| crystal | space group | theory | magnetic moment [μB/atom] |
|---|---|---|---|
| KAgS | Pnma, #62 | r²SCAN+rVV10 | 0.0 |
| MoO3 | R3c, #161 | r²SCAN+U | 0.0 |
| Al2SnTe | I-42d, #122 | DFT-r2SCAN | 0.0 |
| CdGe6Te7 | R3m | r²SCAN+rVV10 | 0.0 |
| Hf4MoN2 | I4/mmm, #139 | DFT-r2SCAN | 0.0 |
| AgNbO3 | Pmc21, #26 | MS2 | 0.0 |
| Be2GeTe3 | R3m | r²SCAN+rVV10 | 0.0 |
| Ca3YSe3I | Pm-3m, #221 | r²SCAN+rVV10 | 0.0 |